Calculated properties

| Formula | Space group | Case | Functional | Remark | Result |
|---|---|---|---|---|---|
| aqueous reaction H5FO9Si6 (SMILES F[Si]12O[SiH]3O[SiH]4O[SiH](O3)O[SiH](O[SiH](O4)O1)O2) + H2O → H7FO10Si6 (SMILES O[SiH]1O[SiH]2O[SiH](O1)O[SiH]1O[SiH](O2)O[Si](O)(F)O1) | - | undissociated solutes at 1 mol L⁻¹ in pure water, no explicit solvent molecules | ωB97M-V/C-PCM//B3LYP-D4 | checked against only a few measurements | free-energy change ΔG from reactants to products at 25 °C 10.0 kJ/mol |
| amorphous GeO2 | - | one N2 molecule, at one cell's bottleneck, in a ring of 8 Ge and 8 O atoms, centred 1.38 Å from the nearest atom of the undisturbed glass, closest contact N to O 2.63 Å, at the transition state | r2SCAN+rVV10 | a learned potential made the glass; bonds of the glass change | harmonic wavenumber ν̃ of the highest-frequency guest mode in a rigid glass matrix 2490 cm-1; 2nd highest harmonic normal-mode frequency of the gas species with the glass network fixed 250 cm-1; harmonic wavenumber ν̃ of the 3rd highest guest mode in a rigid glass matrix 200 cm-1; 4th highest harmonic vibrational wavenumber of the guest in the rigid glass 180 cm-1; 5th highest harmonic vibrational wavenumber of the guest in the rigid glass 160 cm-1 |
| one Cd atom on free-standing monolayer 1T-SnS2 with one S vacancy in the upper face | - | at the transition state for passing through | r2SCAN+rVV10 | - | signed height from the midplane of the layer, positive above -2.47 angstrom; net Bader charge of Cd 0.86 e; Hirshfeld moment on Cd 0.00 μB; N↑ − N↓ 0.0 μB; d_min(Cd–S) 2.36 angstrom; distortion energy of the sheet 3.48 eV |
| HfNBr3 on the mixed hafnium/nitrogen-terminated HfN (100) surface | - | - | rev-vdW-DF2 | - | q_Bader(ads) -1.42 e; work function shift on adsorption at 1 adsorbate per 1.03 nm² 1.19 eV; highest adsorbate normal-mode frequency (harmonic approximation) 750 cm-1 |
| amorphous phase of In-Ga-Zn-O with 1:4:1 cation stoichiometry | - | O atom (bonded to 1 In, 1 Ga and 2 Zn; to 1 In, 1 Ga and 1 Zn without the defect; 3.82 Å from the defect) at interstitial H (charge -1; as a hydroxyl; nearest metals Ga at 2.4 Å, In at 2.7 Å, Ga at 3.0 Å, Ga at 3.3 Å and Ga at 3.4 Å) | LAK on r2SCAN geometries | such values missed their lab check; a learned potential made the glass; metals trap two of the electrons, and in HSE06 such forms are almost never as stable as charge +1; includes a lasting rearrangement of the glass; the sign means little, as η is near 1 | ¹⁷O NMR quadrupolar coupling parameter C_Q -1.54 MHz |
| free-standing Hf0.5Zr0.5O2 slab (parent phase: polar orthorhombic Pca21, orientation: (001), cation layers: 6) | - | c polar axis, Hf and Zr ordered in alternate planes, 1×2 lateral cell, 2 pairs of OH⁻ (positive face) and H⁺ (negative face), 2 Nd at Hf sites plus 1 O vacancy per 53 Å² cell, dopants in the surface cation layer of the positive face | r2SCAN+rVV10 | not checked against measurements; includes a lasting rearrangement of the host | mean Δ bond vector, doped vs undoped, cation layer 1 from the positive end of the polarization 0.81 angstrom; mean Δ bond vector, doped vs undoped, cation layer 2 from the positive end of the polarization 0.24 angstrom; mean Δ bond vector, doped vs undoped, cation layer 3 from the positive end of the polarization 0.08 angstrom; mean Δ bond vector, doped vs undoped, cation layer 4 from the positive end of the polarization 0.03 angstrom; mean Δ bond vector, doped vs undoped, cation layer 5 from the positive end of the polarization 0.01 angstrom; mean Δ bond vector, doped vs undoped, cation layer 6 from the positive end of the polarization 0.01 angstrom |
| bare β-Si3N4(0001) | - | Si atom (in C8H21N2Si; bonded to H and 2 N, and to N of the surface) of reacted SiH2(NEt2)2 (split into C8H21N2Si (on N and Si) and H (on Si)), coverage 0.67 per nm² | r2SCAN ΔSCF on r2SCAN+rVV10 geometries | not checked against measurements; the surface is metastable, as it has a lower form; other products may be lower | Si 2p3/2 XPS binding-energy shift referenced to Si bonded to 2 H and 2 N in gaseous H2Si[N(C2H5)2]2 1.41 eV; initial-state part of the Si 2p3/2 shift (relative to Si bonded to 2 H and 2 N in gaseous SiH2(NEt2)2) 2.67 eV; final-state (screening) part of the Si 2p3/2 shift (relative to Si bonded to 2 H and 2 N in gaseous SiH2(NEt2)2) -1.26 eV |
| amorphous Al2O3 with 7.2 F per nm² | - | ligand transfer F* + Al(C2H5)3 → C2H5* + AlF(C2H5)2, which hands C2H5 to a top Al atom (originally bonded to 2 O and 2 F), 1.11 nm² cell | HSE06-D3(BJ)//r2SCAN+rVV10 | r2SCAN+rVV10 missed its lab check on barriers; a higher saddle may lie on the way; one patch of a glass that a learned potential made; the surface is metastable, as it has a lower form | forward activation barrier starting from the adsorbed reactant 0.65 eV; energy of the TS referenced to the separated reactants -1.23 eV; reverse activation barrier relative to the adsorbed products 0.17 eV |
| C1 W1 | P-6m2 | Sc substituting for W | r2SCAN | not checked against measurements; may not be converged with the cell's size | defect formation energy of dissolved Sc, chemical potentials fixed by bulk Sc and bulk W 1.74 eV |
| rutile SnO2 | - | Ag substituting for Sn, N↑ − N↓ equivalent to 0 μB at q = +1 and 1 μB at q = 0 | HSE06 | the carrier changes its orbital on the way; such barriers missed their lab check, and real ones can be far lower | Marcus electron-capture barrier, q = +1 0.37 eV; classical barrier to hole trapping by the defect in charge state 0, from configuration-coordinate curves 0.00 eV; hole capture barrier from Marcus theory (initial charge state 0) 0.00 eV |
| free-standing (110) film of 10 cation layers cut from zinc blende (F-43m) ZnO | - | Miller indices referred to a 4.5 × 4.5 × 4.5 Å cell, 2×2 surface cell, 6 H2O adsorbed per 58 Å² cell on each surface | PBEsol on r2SCAN+rVV10 geometries | not checked against measurements; sensitive to the arrangement of H | vacuum-level difference ΔE_vac between the two sides (absolute value) 0.01 eV |
| SiH3SiH2 adsorbed on Si-terminated NiSi2(111) precovered with 9.5 Cl per nm² | - | surface cell area 1.15 nm² | optB88-vdW//rev-vdW-DF2 | the same calculation in rev-vdW-DF2 missed its lab check on clean surfaces; the surface itself rearranges; the layer rearranges into a higher form than its reference, and a lower one may exist | formation energy ΔEf with respect to gaseous SiH4 and H2 0.48 eV; E_ads − E_ads(clean surface), positive if weaker 1.22 eV |
| BPSG with an atomic ratio B:P:Si = 3:2:14 (modeled as Si28B6P4O75) | - | reaction P=O + H2 → P(H)-OH of one molecule with one P=O bond, at one representative 1.45 Å bond, attacked P with P–O bond lengths of 1.45, 1.56, 1.56 and 1.58 Å, double-bonded O bound to 1 P | rev-vdW-DF2 on r2SCAN+rVV10 geometries | not checked against measurements; the glass is a bond-switching model | insertion energy of the intact molecule from the gas phase to a site beside the bond in the empty glass 0.35 eV |
| rutile GeO2 (P42/mnm) doped with H on 1.04% of the O sites (7.5×10²⁰ cm⁻³) | - | non-SOC calculation, ordered array of neutral impurities, host at its undoped r2SCAN lattice constants | LAK on r2SCAN geometries | the same calculation in HSE06 missed its lab check; the Fermi level is uncertain | height of the Fermi level above the valence band top 3.655 eV; increase in the optical gap ΔEg,opt 0.936 eV |
| gaseous SiF3(iPr-amd) | - | name: (N,N'-diisopropylacetamidinato)trifluorosilane | ωB97M-V without VV10//ωB97X-D3(BJ) | - | dipole moment 6.54 D |
| amorphous In-Ga oxide (In:Ga = 1:5) | - | O atom (bonded to 1 In and 2 Ga; 3.12 Å from the defect) at interstitial H (charge +1; as a hydroxyl; nearest metals Ga at 2.3 Å, Ga at 2.5 Å, In at 2.5 Å, Ga at 2.6 Å and Ga at 3.0 Å) | HSE06 on r2SCAN geometries | such values missed their lab check; a learned potential made the glass | ¹⁷O NMR quadrupolar coupling parameter C_Q -5.23 MHz |